First-principles data

We ran HSE06 on r2SCAN+rVV10 geometries on a TiO2/SnO2 superlattice (rutile phase, (100) stacking) (alternating 2 and 1 cation planes, zero stress) (remark: not checked against measurements; the rutile cell can't hold a distortion that may lower it) and found that its formation energy from 0.667 rutile TiO2 and 0.333 rutile SnO2 is 53.6 meV per formula unit.